DFT results

Crystal, Space group, System, Theory, Remark, Result
BaScAu, P4/nmm, -, PBEsol, -, elastic modulus C33 58.06 GPa; elastic modulus C44 11.18 GPa; Poisson's ratio from the Hill-averaged bulk and shear moduli 0.372; polycrystalline longitudinal elastic wave velocity vl 2.823 km/s; transverse elastic wave velocity in the polycrystal 1.274 km/s; elastic-constant Debye temperature TD 139.4 K
NaF3, "R-3m, rhombohedral", "(11-20) slab, 5.6 Å film", HSE06, -, EA 4.97 eV
TaWMo2Co12, "P-6m2, hexagonal", "Re dopant on a Mo site, 1 in 6", PBEsol, -, mean density of states in a window of roughly ±0.4 eV centred on EF 0.898 states/eV per atom; DOS spin polarization near EF -1.97 %; net spin magnetic moment per cell 7.209 Bohr magnetons; maximum local spin moment 0.269 Bohr magnetons
MgCdIn4O8, "C2/m, monoclinic", "Pb dopant on an In site (6-fold site), 1 in 8", PBEsol, -, ΔE_sub 2.13 eV
Co2PdNi2, "R-3m, rhombohedral", "(10-11) slab, 6.6 Å film", TM, -, mean density of states in a window of roughly ±0.2 eV centred on EF 1.321 states/eV per atom; DOS spin polarization near EF -72.74 %; maximum local spin moment 1.938 Bohr magnetons
α-ZrSi, Pnma, "(110) surface, 8.3 Å film", LDA, -, mean density of states in a window of roughly ±0.2 eV centred on EF 0.504 states/eV per atom
MgLa2Zn, "P4/mmm, tetragonal", "(110) slab, 10.7 Å film", r2SCAN, -, mean nearest-neighbor separation 3.201 angstrom; film thickness measured between the outermost atomic centers 8.279 angstrom; shortest interatomic distance d_min 3.081 angstrom
Y2CN2O2, P63/mmc, "Si substituting for C, 1 in 6", PBEsol, -, ΔE_sub 1.84 eV
Sn4PtS8Se2, "Cm, monoclinic", "free-standing 2D crystal, 1 layer", rVV10, -, EA 5.22 eV
Ba4Mg3ZnGe4, "Imm2, orthorhombic", -, HSE06, doubtful: it includes the strain energy of another functional's geometry, BaZnGe–BaMgGe mixing energy (P63/mmc endmembers as reference) 8.356 meV per atom
Hf2TiInC, "P2/m, monoclinic", "Cd dopant on an In site, 1 in 6", HSE06, doubtful: it includes the strain energy of another functional's geometry, ΔE_sub 0.28 eV
NbMo3W2CN5, "Pm, monoclinic", -, r2SCAN, -, average distance from W to its 6 nearest neighbors 2.171 angstrom; average distance from Mo to its 6 nearest neighbors 2.199 angstrom